At the DFT-r2SCAN level, Mo_Ti (site 3 of 3) in Ti₃W₃Al₂C₄ (#156) (x_Mo = 16.7%) shows a cell parameter a of 3.018 angstrom, a c-axis lattice parameter of 18.80 angstrom, an average bond length at the dopant site (6 nearest neighbors) of 2.191 angstrom and a per-atom volume change ΔV/V_0 of 0.032 %.